First-principles data

## argyrodite Li6PO5Cl
AFQMC results
atomization energy per atom: 4.600 eV per atom

## B3 magnesium sulfide
AFQMC results
atomization energy per atom: 3.984 eV per atom
experiment: MgS (Fm-3m): cohesive energy 185 kcal/mol (298 K)